an interstitial O2 molecule in amorphous Ga-Zn oxide (Ga:Zn = 1:5), at a site beside a void where it rests at charge 0 as a triplet O2 molecule, with O bonded to no metal, and O bonded to Zn at 2.47 Å, Fermi level at the conduction band minimum, against O2 gas by HISS (remark: a learned potential made the glass; not checked against measurements, and a related check on crystals missed; without dispersion; one site in one model) => defect formation energy, q = 0 1.18 eV, defect formation energy, q = -1 -0.25 eV
amorphous mixed oxide of indium, gallium and zinc in the atomic proportions 2:1:3, H atom (of a hydroxyl; nearest O at 0.979 and 1.95 Å; its O has Zn at 2.01 Å (which has 4 O), Zn at 2.02 Å (4 O), Zn at 2.04 Å (4 O)) at interstitial H (charge +1; as a hydroxyl; nearest metals Zn at 2.5 Å, Zn at 2.5 Å, In at 2.7 Å, Zn at 2.7 Å and In at 3.0 Å) by r2SCAN (remark: such values missed their lab check, which had only other elements; a learned potential made the glass) => nuclear quadrupole coupling constant C_Q of ²H 0.252 MHz, quadrupolar asymmetry parameter ηQ 0.02
a-SiO2 with a surface OH coverage of 4.1 per nm², reaction O-H* + Ru(tmm)(CO)3 → O-Ru(CO)3(tmm·H)* (Ru(tmm)(CO)3 = tricarbonyl(trimethylenemethane)ruthenium) at a full inhibitor layer of CF3COOH (bound by CF3COOH + OH* → C2O2F3* + H2O; 3.4 per nm²), less one molecule per cell,, 1.45 nm² surface unit cell by HSE06-D3(BJ)//r2SCAN+rVV10 (remark: not checked against measurements; from a constrained structure, not a true saddle; one patch of a glass that a learned potential made; the slab has a lower form) => ΔETS (vs. separated reactants) 0.80 eV, activation barrier from the adsorbed state 1.39 eV, shift of the transition-state energy by the inhibitor, inhibited less uninhibited surface, each at its best site 0.68 eV
Si_Hf in a stack of (001)-oriented m-HfO2 between (001)-oriented Ti3AlC electrodes, interface 1, 2.9 Å from the electrode's outermost plane, site with 6 O neighbours, 7.5×10¹³ per cm² by HSE06 (remark: one site in one model; another form of the defect shifts it differently; run without spin; only its sign was checked against measurements) => electron Schottky barrier shift (positive if the effective work function rises) 0.04 eV
amorphous GaZnO_x (Ga/Zn = 1/1), Zn atom (neighbours O at 1.87, 1.90 and 1.91 Å; nearest metal Ga at 3.03 Å; 2.11 Å from the defect) at an O vacancy (charge +1; the missing O was bonded to 1 Ga and 3 Zn; nearest metals Ga at 1.8 Å, Zn at 2.1 Å, Zn at 2.7 Å, Ga at 2.8 Å and Zn at 3.1 Å) by r2SCAN (remark: a learned potential made the glass; this form is never the stable one in HSE06) => s-channel spin population in the atom's projector augmented-wave sphere 0.000 electrons, p contribution to the atom's net spin in its projector augmented-wave (PAW) sphere 0.006 electrons, d contribution to the atomic spin moment inside the PAW sphere 0.010 electrons
decomposition of adsorbed Al(CH3CH(CH3)O)Cl to adsorbed AlCl and CH3CH(CH3)O on the aluminum-terminated (110) surface of γ-TiAl by RPBE//rev-vdW-DF2 (remark: this method puts whole depositions too far uphill) => reaction energy E_rxn, non-interacting separate adsorbates 0.37 eV
a-Ta2O5 with a surface OH coverage of 4.7 per nm², reaction O-[C3H9Si]* + Ru(EtCp)2 → O-Ru(EtCp)* + [C3H9Si]EtCp (Ru(EtCp)2 = bis(ethylcyclopentadienyl)ruthenium) at a full inhibitor layer of (dimethylamino)trimethylsilane (bound by SiMe3(NMe2) + H* → SiC3H9* + C2H7N; 3.9 per nm²), less one molecule per cell,, 1.27 nm² surface unit cell by r2SCAN+rVV10 (remark: not checked against measurements; a higher saddle may lie on the way; from a constrained structure, not a true saddle; one patch of a glass that a learned potential made; the slab has a lower form) => ΔETS (vs. separated reactants) 2.34 eV
amorphous mixed oxide of indium, gallium and zinc in the atomic proportions 3:1:2, O atom (bonded to 4 In; 2.96 Å from the defect) at interstitial H (charge -1; as H on metal; nearest metals Ga at 1.8 Å, In at 1.8 Å, Zn at 2.9 Å, In at 3.0 Å and In at 3.3 Å) by r2SCAN (remark: not checked against measurements; a learned potential made the glass; usually not the lowest form at this charge; without the cell's charged background, about 0.2 eV higher per unit of positive charge; with the core hole its sign may differ) => initial-state oxygen 1s core-electron binding energy minus its mean value in the film without defects 0.06 eV, initial-state O 1s core-level shift (CLS) from the same atom's binding energy in the pristine structure -0.06 eV
diffusion of the Al vacancy along the Σ3 (112)[1-10] symmetric tilt grain boundary in L12 Al3Sc by RPBE (remark: not checked against measurements) => migration activation energy Ea,m parallel to [1-10] 0.88 eV, migration activation energy Ea,m parallel to [11-1] 0.75 eV, migration barrier along the easiest direction, referenced to bulk -0.16 eV, migration barrier in the easiest direction minus the bulk's, plus the segregation energy -0.36 eV
the aqueous reaction H2O2 + SiH2(GeH3)2 → H2O + SiH2(GeH3)(OGeH3), undissociated molecules at 1 mol/L in pure water, no explicit solvent by ωB97M-V/C-PCM//B3LYP-D4 (remark: checked against only a few measurements) => reaction free energy at 25 °C -415.4 kJ/mol
formation of Si(OH)2(AsH2)(SiH3) and SiH4 from H2O and Si(OH)(AsH2)(SiH3)2 in aqueous solution, un-ionized molecules at 1 M in pure water, without explicit solvation by ωB97M-V/C-PCM//B3LYP-D4 (remark: checked against only a few measurements) => reaction free energy at 25 °C -110.7 kJ/mol
gas-phase dissociative ionization e⁻ + SiMe2(NMe2)2 → SiMe2(NMe2)⁺ + NMe2 + 2 e⁻ by B2GP-PLYP-D3(BJ)//ωB97X-D3(BJ) (remark: not checked against measurements) => thermochemical threshold at 0 K 9.45 eV
gaseous GeMe4⁺, doublet, cation of: tetramethylgermane by ωB97X-D3(BJ) => distance from the Ge centre to the nearest ligand C atom 1.920 angstrom, longest Ge–C distance from the central atom to a ligand 2.355 angstrom, minimum bond angle θ(C–Ge–C) 98 deg, largest angle subtended at Ge by two C atoms 118 deg
formation of [Ga(C4H4O5)(H2O)3]⁺ from [Ga(H2O)6]³⁺ and C4H4O5²⁻ in aqueous solution with release of 3 H2O, ligand, in any protonation state: L-malate by ωB97M-V/C-PCM//B3LYP-D4 with no outer waters (remark: the same calculation in ωB97M-V/SMD missed its lab check) => binding constant expressed as log10 K at 25 °C 36.9
perovskite SrTiO3/BaTiO3 (111) superlattice, R3m phase, 1/3 cation-layer periodicity, no external stress by r2SCAN+rVV10 (remark: not checked against measurements) => maximum O displacement from the ideal position 0.04 angstrom
non-crystalline Ga2O3, O atom (bonded to 3 Ga; 3.16 Å from the defect) at interstitial H (charge +1; as a hydroxyl; nearest metals Ga at 2.4 Å, Ga at 2.5 Å, Ga at 2.8 Å, Ga at 3.3 Å and Ga at 3.3 Å) by r2SCAN (remark: not checked against measurements; a learned potential made the glass; includes a lasting rearrangement of the glass; without the cell's charged background, about 0.2 eV higher per unit of positive charge; with the core hole its sign may differ) => initial-state oxygen 1s core-electron binding energy minus its mean value in the film without defects -0.36 eV, initial-state O 1s core-level shift (CLS) from the same atom's binding energy in the pristine structure 0.26 eV
diamond cubic Si, interstitial platinum, neutral point defects, number density 1·10²⁰ cm⁻³ by HSE06 (partly with r2SCAN force constants) + T-matrix and Boltzmann transport (remark: the same calculation in r2SCAN missed its lab check; from a small supercell, whose images affect the defect strongly; rough, as an atom is too loosely held to be harmonic) => thermal conductivity (lattice part, 200 K) 72.5 W/m·K, thermal conductivity (lattice part, 400 K) 46.8 W/m·K, thermal conductivity (lattice part, 600 K) 35.6 W/m·K
monolayer SnTe in the SnS structure, paraelectric structure with the lattice parameters of the polar phase, at a biaxial strain of -4% by r2SCAN+rVV10 (remark: not checked against measurements; it has no polar well) => energy relative to the polar phase 0.00 meV per 4-atom cell
amorphous InGaZnO4 of low density (5.53 g/cm³), O atom (bonded to 2 In, 1 Ga and 1 Zn; 3.57 Å from the defect) at an O vacancy holding one H (charge -1; as H on metal; the missing O was bonded to 3 In and 1 Ga; nearest metals Zn at 1.4 Å, In at 1.8 Å, In at 2.3 Å, Ga at 3.0 Å and Ga at 3.5 Å) by r2SCAN (remark: such values missed their lab check; a learned potential made the glass; metals trap two of the electrons, and in HSE06 such forms are almost never as stable as charge +1; includes a lasting rearrangement of the glass) => ¹⁷O NMR quadrupolar coupling parameter C_Q -1.73 MHz, quadrupolar asymmetry parameter ηQ 0.71
wurtzite GaN (P63mc), Fe on Ga's site, charge 0, spin 5/2, about C3v symmetry, nucleus: Ga with 4 N at 1.94 to 1.95 Å, 3.19 Å from the atom with the most spin, mean of 6 alike by r2SCAN on HSE06 geometries (remark: the sign means little, as η is near 1) => e²qQ/h for ⁶⁹Ga -2.02 MHz
CaF2 (Fm-3m), arsenic at the calcium position by DD-RSH-CAM (remark: this charge state isn't settled) => nearest-neighbour distance dNN of As (neighbour: Ca), charge -4 2.77 angstrom, displacement of As from the lattice site in charge state -4 1.23 angstrom, nearest-neighbour distance dNN of As (neighbour: Ca), charge -5 2.90 angstrom, displacement of As from the lattice site in charge state -5 1.15 angstrom
Ag (Fm-3m), S_Ag at the (111) intrinsic stacking fault, relative to the bulk site by r2SCAN (VASP) (remark: not checked against measurements) => E_seg (hexagonal stacking, 1.2 Å from the fault midplane) -0.057 eV, segregation energy in a cubic-stacked layer 3.6 Å from the fault centre -0.030 eV, segregation energy in a cubic-stacked layer 5.9 Å from the fault centre -0.008 eV, segregation energy in a cubic-stacked layer 10.7 Å from the fault centre -0.002 eV
the aqueous cleavage of the Si-O bond of Si(OH)3-OB(OH)3⁻ (a cluster model of borosilicate glass) by HF2⁻, 3 further explicit waters, etchant at 1 mol/L, associative path by ωB97M-V/SMD//B3LYP-D4 (remark: this method missed its lab check; continuum solvation is poor at so high a charge) => reactant complex (RC) electronic energy relative to infinitely separated reactants -73.3 kJ/mol, electronic energy change from the separated reactants to the first transition state (forming the Si-F bond) -32.7 kJ/mol, relative electronic energy of the adduct intermediate (separated reactants set to zero) -44.1 kJ/mol, electronic energy of TS2 (Si–O bond cleavage and 2 H transfers) relative to separated reactants -4.6 kJ/mol, ΔE_elec of the product complex vs. separated reactants -74.5 kJ/mol
the reaction SiCl3N(C(CH3)(NCH(CH3)2))(CH(CH3)2)* → iPr-amd* + SiCl3* on Si-terminated CoSi2(111), iPr-amd: N,N'-diisopropylacetamidinate by r2SCAN+rVV10//rev-vdW-DF2 (remark: the same calculation in rev-vdW-DF2 missed its lab check; a lower path, on which other bonds change too, may exist) => TS energy vs. gas-phase reactant 2.07 eV
a-Al2O3 with a surface OH coverage of 7.2 per nm², H2O adsorbed on a full inhibitor layer of (dimethylamino)trimethylsilane (bound by SiMe3(NMe2) + H* → SiC3H9* + C2H7N; 2.7 per nm²), 1.11 nm² surface unit cell by transition-state theory on r2SCAN+rVV10 (remark: this method missed its lab check on layers' densities and losses; one patch of a glass that a learned potential made; the slab has a lower form) => Arrhenius activation energy of molecular desorption at 250 °C 0.80 eV, log10 A (s⁻¹), molecular desorption, 250 °C 16.7, log10 of the rate constant for non-dissociative desorption in s⁻¹ at 150 °C 7.1, log10 of the rate constant for non-dissociative desorption in s⁻¹ at 250 °C 9.0, log10 of the rate constant for non-dissociative desorption in s⁻¹ at 350 °C 10.2, log10 of the rate constant for non-dissociative desorption in s⁻¹ at 450 °C 11.0
amorphous mixed oxide of indium, gallium and zinc in the atomic proportions 2:1:1, O atom (bonded to 1 In and 2 Ga; to 1 In, 2 Ga and 1 Zn without the defect; 2.46 Å from the defect) at an O vacancy holding two H (charge +2; as one H on metal and a hydroxyl; the missing O was bonded to 1 In, 1 Ga and 1 Zn; nearest metals Ga at 1.8 Å, Zn at 2.1 Å, In at 2.1 Å, Ga at 3.0 Å and Zn at 3.6 Å) by LAK on r2SCAN geometries (remark: such values missed their lab check; a learned potential made the glass; includes a lasting rearrangement of the glass) => ¹⁷O NMR quadrupolar coupling parameter C_Q 4.44 MHz
the gas-phase ion-pair formation e⁻ + ReOF → ReO⁺ + F⁻ + e⁻ by B2GP-PLYP-D3(BJ)//ωB97X-D3(BJ) (remark: not checked against measurements; a ground state's spin is unsure) => thermochemical threshold at 0 K 11.30 eV
amorphous mixed oxide of indium, gallium and zinc in the atomic proportions 2:1:2, O atom (bonded to 2 In and 2 Zn; 3.07 Å from the defect) at an O vacancy (charge 0; the missing O was bonded to 2 In and 2 Zn; nearest metals Zn at 1.8 Å, In at 1.9 Å, Zn at 2.2 Å, In at 2.5 Å and In at 2.9 Å) by LAK on r2SCAN geometries (remark: such values missed their lab check; a learned potential made the glass; it may ionize in a larger cell) => ¹⁷O NMR quadrupolar coupling parameter C_Q 2.89 MHz
Hf0.5Zr0.5O2 in the polar orthorhombic Pca2_1 structure with La replacing 12.5% and Si replacing 6.25% of the cations, charge-balanced by vacancies on 3.12% of the O sites, 0 GPa, Hf13Zr13La4Si2O62 quasirandom supercell, single configuration, single domain, 1-axis on the long axis, 3-axis on the polarization vector as defined from cubic fluorite by r2SCAN+rVV10 (remark: not checked against measurements; functionals disagree widely) => piezoelectric coefficient e33 0.10 C/m2
amorphous mixed oxide of indium, gallium and zinc in the atomic proportions 1:3:2, Zn atom (bonded to 5 O; 3.24 Å from the defect) at an O vacancy (charge 0; the missing O was bonded to 1 In, 1 Ga and 1 Zn; nearest metals Zn at 1.5 Å, Ga at 1.6 Å, In at 2.5 Å, Ga at 3.1 Å and Ga at 3.1 Å) by LAK on r2SCAN geometries (remark: such values missed their lab check; a learned potential made the glass; the sign means little, as η is near 1) => zinc-67 quadrupolar coupling C_Q -20.0 MHz
amorphous mixed oxide of indium, gallium and zinc in the atomic proportions 5:1:6, Zn atom (bonded to 4 O; 3.24 Å from the defect) at an O vacancy (charge +2; the missing O was bonded to 4 In; nearest metals In at 1.7 Å, In at 2.1 Å, In at 2.3 Å, In at 2.5 Å and Zn at 3.2 Å) by HSE06 on r2SCAN geometries (remark: such values missed their lab check; a learned potential made the glass; includes a lasting rearrangement of the glass) => zinc-67 quadrupolar coupling C_Q 43.3 MHz
amorphous In-Ga-Zn oxide (In:Ga:Zn = 5:1:3), In atom (bonded to 5 O; 2.83 Å from the defect) at interstitial H (charge +1; as a hydroxyl; nearest metals Zn at 2.3 Å, In at 2.6 Å, In at 2.7 Å, In at 2.8 Å and In at 2.9 Å) by HSE06 on r2SCAN geometries (remark: such values missed their lab check, which had only other elements; a learned potential made the glass) => ¹¹⁵In nuclear quadrupole coupling constant (C_Q) -208 MHz